clean β2(2×4)-reconstructed GaAs(001), neutral In atom on Ga's site, 2.55 nm² simulation cell / ωB97M-V//r2SCAN+rVV10 (remark: r2SCAN+rVV10 missed its lab check) / segregation energy from the sixth atomic layer to the second atomic layer (a fourfold site) (negative if favourable) -0.11 eV / segregation energy from the sixth atomic layer to the second atomic layer (a threefold site) (negative if favourable) -0.05 eV / segregation energy from the sixth to the fourth atomic layer, negative if favourable -0.14 eV
wurtzite Zn0.67Mg0.33O with Al on 12.5% of the cation sites and compensating vacancies on 6.25% of the cation sites, stress-free, one quasi-random Zn23Mg16Al6O48 cell / LDA (remark: not checked against measurements) / vL along c at constant D 6.63 km s⁻¹